Computed values

r²SCAN+U+rVV10 gives RbK2Cu2Cl6 (space group C2/m) a mean atoms-in-molecules (AIM) charge on Rb of 0.88 e, a mean atoms-in-molecules (AIM) charge on K of 0.86 e, a mean atoms-in-molecules (AIM) charge on Cu of 0.78 e and a mean atoms-in-molecules (AIM) charge on Cl of -0.69 e. DFT (r2SCAN) predicts that Li2U3O7(PO4)2 (space group I4_1/amd) has a mean atoms-in-molecules (AIM) charge on Li of 0.91 e, a mean atoms-in-molecules (AIM) charge on U of 3.11 e, a mean atoms-in-molecules (AIM) charge on P of 3.88 e and a mean atoms-in-molecules (AIM) charge on O of -1.26 e. r²SCAN+rVV10 predicts that Ba2IrCuN (space group P4/mmm) has a mean atoms-in-molecules (AIM) charge on Ba of 1.22 e, a mean atoms-in-molecules (AIM) charge on Ir of -0.34 e, a mean atoms-in-molecules (AIM) charge on Cu of -0.82 e and a mean atoms-in-molecules (AIM) charge on N of -1.29 e. r²SCAN+rVV10 gives C9H16BF4FeN5O3 (space group Cc) a mean atoms-in-molecules (AIM) charge on F of -0.87 e. DFT (r2SCAN) gives La2Zn2Sn3 (space group Cmcm) a mean atoms-in-molecules (AIM) charge on La of 1.39 e, a mean atoms-in-molecules (AIM) charge on Zn of -0.16 e and a mean atoms-in-molecules (AIM) charge on Sn of -0.82 e. r²SCAN+rVV10 predicts that MgTe (space group P4/m) has a mean atoms-in-molecules (AIM) charge on Mg of 1.61 e and a mean atoms-in-molecules (AIM) charge on Te of -1.61 e. r²SCAN+rVV10 predicts that WMoSe4 (space group P-6m2) has a mean atoms-in-molecules (AIM) charge on W of 1.17 e, a mean atoms-in-molecules (AIM) charge on Mo of 1.06 e and a mean atoms-in-molecules (AIM) charge on Se of -0.56 e. DFT (r2SCAN) predicts that CaPd2Zn9 (space group I4_1/amd) has a mean atoms-in-molecules (AIM) charge on Ca of 1.42 e, a mean atoms-in-molecules (AIM) charge on Pd of -0.83 e and a mean atoms-in-molecules (AIM) charge on Zn of 0.03 e. DFT (r2SCAN) gives Sc2AgAu3 (space group P4mm) a mean atoms-in-molecules (AIM) charge on Sc of 1.68 e, a mean atoms-in-molecules (AIM) charge on Ag of -0.46 e and a mean atoms-in-molecules (AIM) charge on Au of -0.97 e. DFT (r2SCAN) gives cubic Laves phase NbBe2 a mean atoms-in-molecules (AIM) charge on Nb of 0.29 e and a mean atoms-in-molecules (AIM) charge on Be of -0.15 e. DFT (r2SCAN) gives SrLaN4 (space group C2) a mean atoms-in-molecules (AIM) charge on Sr of 1.50 e, a mean atoms-in-molecules (AIM) charge on La of 1.77 e and a mean atoms-in-molecules (AIM) charge on N of -0.82 e. r²SCAN+rVV10 gives Ba3Ga3As5 (space group R-3c) a mean atoms-in-molecules (AIM) charge on Ba of 1.38 e, a mean atoms-in-molecules (AIM) charge on Ga of 0.62 e and a mean atoms-in-molecules (AIM) charge on As of -1.20 e. DFT (r2SCAN) gives HfRu4Sn3 (space group I4/mmm) a mean atoms-in-molecules (AIM) charge on Hf of 1.65 e, a mean atoms-in-molecules (AIM) charge on Ru of -0.84 e and a mean atoms-in-molecules (AIM) charge on Sn of 0.56 e. r²SCAN+rVV10 gives Bi(NO3)3 (space group P2_1/c) a mean atoms-in-molecules (AIM) charge on Bi of 2.13 e, a mean atoms-in-molecules (AIM) charge on N of 0.89 e and a mean atoms-in-molecules (AIM) charge on O of -0.53 e. r²SCAN+U predicts that LiFeMo2O8 (space group P-1) has a mean atoms-in-molecules (AIM) charge on Li of 0.92 e, a mean atoms-in-molecules (AIM) charge on Fe of 2.02 e, a mean atoms-in-molecules (AIM) charge on Mo of 2.80 e and a mean atoms-in-molecules (AIM) charge on O of -1.07 e. DFT (r2SCAN) gives Sc2ZrCo9 (space group R-3m) a mean atoms-in-molecules (AIM) charge on Sc of 1.49 e, a mean atoms-in-molecules (AIM) charge on Zr of 1.60 e and a mean atoms-in-molecules (AIM) charge on Co of -0.51 e.